Calculated properties

- thermal ALD of TiSi2 on Si-terminated C49-TiSi2(021) (axes a < c < b) from Ti(CH3)2Cp2, then SiH2I2, doses: 10 Pa for 2 s then 100 Pa for 10 s, with 5 s purges: a mean-field microkinetic model on rev-vdW-DF2 (worse than guessing on published processes) (remark: this model missed its lab check; the model has no sink for the precursor's carbon, so any that stays limits growth; some by-products' volatility is assumed; no growth of TiSi2, with solid C favoured; that may be false, as this functional puts deposition too far uphill) net Si growth per cycle (100 °C) 0.00 atoms/nm², net Ti growth per cycle (100 °C) 0.00 atoms/nm², net Si growth per cycle (200 °C) 0.00 atoms/nm², net Ti growth per cycle (200 °C) 0.00 atoms/nm², net Si growth per cycle (300 °C) 0.00 atoms/nm², net Ti growth per cycle (300 °C) 0.00 atoms/nm²